Calculated properties

Within DFT-r2SCAN, monoclinic Pt₅Sn (C2/m) is found to have an a-axis lattice constant of 8.750 Å, a b-axis lattice constant of 4.060 Å, a length of lattice vector c of 5.633 Å, a density of 18.96 g/cc, a mean nearest-neighbor separation of 2.790 Å and a lattice angle β of the conventional cell of 106.7 °.